Simulation summary

transition-state theory on rev-vdW-DF2//r²SCAN+rVV10 gives the etch step (*O)3Si(OH) + H2O(g) + H2O(g) → (*O)2Si(OH)2 + *OH + H2O(g) (H2O breaking the Si-O back bond, with a second H2O as the proton's relay) on NH2-terminated α-cristobalite SiO2(101) at 4.9 NH2 nm⁻² (cell area 1.63 nm²) (remark: r2SCAN+rVV10 missed its lab check on barriers; a lower path may exist; the surface is metastable, as it has a lower form) a log10(k/s⁻¹) for barrier crossing from the adsorbed state at 25 °C of -13.4, a log10(k/s⁻¹) for barrier crossing from the adsorbed state at 250 °C of -2.8 and a log10(k/s⁻¹) for barrier crossing from the adsorbed state at 600 °C of 2.9. transition-state theory on RPBE//r²SCAN+rVV10 gives the etch step (*N)2(*NH)SiF + HF(g) + NH3(g) → (*N)(*NH)SiF2 + *NH + NH3(g) (HF breaking the Si-N back bond (to *N), with NH3 as the proton's relay) on amorphous Si3N4 terminated with 4.3 F atoms and 4.3 NH groups per nm² (attack on the 1.84 Å bond of the Si with pre-reaction bonds to F (1.59 Å) and N (1.69, 1.80, 1.84 Å), in a cell of 1.16 nm²) (remark: r2SCAN+rVV10 missed its lab check on barriers; its edge-sharing tetrahedra may be unusually reactive; one patch of a glass that a learned potential made; one site of one small amorphous model; the surface is metastable, as it has a lower form; this method's largest rise lies between other states) a log10(k/s⁻¹) for barrier crossing from the adsorbed state at 25 °C of 2.7, a log10(k/s⁻¹) for barrier crossing from the adsorbed state at 250 °C of 6.9 and a log10(k/s⁻¹) for barrier crossing from the adsorbed state at 600 °C of 9.1. transition-state theory on ωB97M-V//r²SCAN+rVV10 gives the ligand transfer O* + TiF4 → O-TiF3* + F*, which hands F to a top Al atom (originally bonded to 3 O) on bare a-Al2O3 slab (1.11 nm² supercell) (remark: not checked against measurements; a higher saddle may lie on the way; one patch of a glass that a learned potential made) a log10(k/s⁻¹) from the adsorbed state at 150 °C of 7.2, a log10(k/s⁻¹) from the adsorbed state at 250 °C of 8.2 and a log10(k/s⁻¹) from the adsorbed state at 350 °C of 8.9. transition-state theory on HSE06-D3(BJ)//r²SCAN+rVV10 gives the reaction SH* → S* + H* (decomposition of an adsorbed fragment; the group's H moves to a surface Ge atom that is bonded to its site, and its S atom bonds to a surface Ge atom that is two bonds from its site) at neighbouring atoms of two dimers in one row (Ge-SH and Ge-H) on otherwise clean Ge(001)-2×1 (2.56 nm² cell) (remark: r2SCAN+rVV10 missed its lab check on barriers; a state with two lone dangling bonds may have a lower, spin-polarized form) a log10 k (k in s⁻¹) at 300 °C of 1.2, a log10 k (k in s⁻¹) at 400 °C of 2.8 and a log10 k (k in s⁻¹) at 500 °C of 4.0. transition-state theory on RPBE//r²SCAN+rVV10 predicts that the reaction AsH2C(CH3)3(g) → AsHC(CH3)3* + H* (dissociative adsorption) at neighbouring atoms of two dimers in one row (bare Si and bare Si) on clean Si(001)-2x1 (2.36 nm² supercell) (remark: r2SCAN+rVV10 missed its lab check on barriers; the path was followed in a higher electronic state) has a log10(k/s⁻¹) from the adsorbed state at 400 °C of 12.2.